Computed values

According to DFT-r2SCAN, NiCo3Te8 (P2/m, no. 10) has an energy above competing phases of 41 meV/atom and a states at Fermi level of 0.48 per eV per atom.

According to DFT-r2SCAN, Y12Hf11WN24 (P-3m1, no. 164) (remark: with spin-orbit coupling) has an energy above competing phases of 41 meV/atom.

According to r²SCAN+rVV10, Ca5Cd3O8 (R-3m, no. 166) has an energy above competing phases of 4 meV/atom.

At the r²SCAN+rVV10 level, HoErOsB6 (Pbam, no. 55) shows an energy above competing phases of -7 meV/atom and a states at Fermi level of 0.07 per eV per atom.

According to DFT-r2SCAN, NbGaGe (Cmcm, no. 63) has an energy above competing phases of 16 meV/atom.

At the r²SCAN+U level, BaSr11Fe8O24 (Cm, no. 8) shows an energy above competing phases of 2 meV/atom.

At the DFT-r2SCAN level, LiTiW3Si8N16 (R3m) shows an energy above competing phases of 70 meV/atom and a states at Fermi level of 0.14 per eV per atom.

According to r²SCAN+rVV10, Na8Au2Te5Cl30 (P-1, no. 2) (remark: with spin-orbit coupling) has an energy above competing phases of 41 meV/atom.

At the DFT-r2SCAN level, Zn2Be2Se3S (Pmn2_1, no. 31) shows an energy above competing phases of 42 meV/atom.

According to DFT-r2SCAN, La3In2Al3O12 (Ia-3d) has an energy above competing phases of 38 meV/atom.

At the DFT-r2SCAN level, W3Mo3Ge2Si10 (Cmmm) shows an energy above competing phases of 27 meV/atom and a states at Fermi level of 0.07 per eV per atom.

According to DFT-r2SCAN, Ca3V2O8 (tricalcium divanadate) (R-3c, no. 167) has an energy above competing phases of 6 meV/atom.

At the DFT-r2SCAN level, LiAlSi2C3 (P6_3/mmc, no. 194) shows an energy above competing phases of 160 meV/atom.

According to r²SCAN+rVV10, MgRu3Os3Al2Si7 (P-1, no. 2) has an energy above competing phases of -1 meV/atom.

According to r²SCAN+U, Ni9O14 (P-1, no. 2) has an energy above competing phases of 69 meV/atom.

According to r²SCAN+rVV10, Ba2PdH4 (Pnma, no. 62) has an energy above competing phases of 44 meV/atom.